Formula & Space group & Case & Theory & Remark & Highest Γ-point phonon frequency [cm^-1] \\
\hline
RbKCs$_2$Te$_2$ & P$\bar{4}$m2 & - & MACE-MPA-0 (machine-learned potential) & without LO-TO splitting & 80 \\
AlLaTe$_2$ & Pm & -2.4% [001] uniaxial strain & GGA-PBEsol & without LO-TO splitting & 288 \\
RuNbSi & P$\bar{6}$m2 & - & HSE06 & without LO-TO splitting & 368 \\
CaAuAs & P63mc & on the lattice of CaAuSb & PET-OMAD-S (machine-learned potential) & without LO-TO splitting & 202 \\
In$_4$GaAs$_3$P$_2$ & R3m & - & vdW-DF2 & without LO-TO splitting & 280 \\
CsSiS$_3$ & P$\bar{1}$ & -1.5% [100] uniaxial strain & GGA-PBEsol & without LO-TO splitting & 551 \\
GaTl$_2$AgF$_6$ & P$\bar{3}$m1 & - & PET-MAD-S 1.6 (machine-learned potential) & without LO-TO splitting & 504 \\
InSc$_2$Te & R3m & - & MACE-MPA-0 (machine-learned potential) & without LO-TO splitting & 195 \\
AgSrSi$_3$ & I4mm & (110) in-plane biaxial strain of +1.2% & PET-MAD-S 1.6 (machine-learned potential) & without LO-TO splitting & 343 \\
MoNbS$_3$Se & P3m1 & -1.5% [11$\bar{2}$0] uniaxial strain & r²SCAN+D3(BJ) & without LO-TO splitting & 430 \\
TaWGe$_2$Si$_2$ & Cm & - & SevenNet-0 (machine-learned potential) & without LO-TO splitting & 312 \\
GaIn$_4$PAs$_4$ & R3m & - & GGA-PBEsol & without LO-TO splitting & 338 \\
InAl3As2Sb2 & R3m & on the lattice of InAl3P2Sb2 & HSE06 & without LO-TO splitting & 386 \\
Al$_2$Ru$_3$W & P4/mmm & (100) in-plane biaxial strain of -1% & r²SCAN & without LO-TO splitting & 379 \\
GaAgMg$_2$Se$_4$ & I$\bar{4}$2m & +1.12% [100]/[001] shear strain & r²SCAN & without LO-TO splitting & 282 \\
PdCoSc$_2$ & P4/mmm & - & MACE-MPA-0 (machine-learned potential) & without LO-TO splitting & 258 \\
AlPtSr$_2$ & R3m & - & WC & without LO-TO splitting & 309 \\
Ni$_2$PdCo & R3m & (0001) in-plane biaxial strain of +2.4% & r²SCAN & without LO-TO splitting & 291 \\
IF$_3$ (iodine trifluoride) & Cmc2$_1$ & at 4 GPa & r²SCAN+D3(BJ) & doubtful: it relaxed to a cell whose proportions differ from the given one's by over 8%; without LO-TO splitting & 608 \\
Pb4SnSTe4 & R-3m & - & PET-OMat-S (machine-learned potential) & without LO-TO splitting & 185 \\
Cd4HgSeTe4 & I-4 & +2.4% uniaxial strain along [110], other dimensions held & Stillinger-Weber (force field) & without LO-TO splitting & 225 \\
Si3C & P-3m1 & - & HSE12s & without LO-TO splitting & 796 \\
Ga$_2$InScN$_4$ & P3m1 & - & r²SCAN & without LO-TO splitting & 694 \\
GaY & Cmcm & - & HSE03 & without LO-TO splitting & 204 \\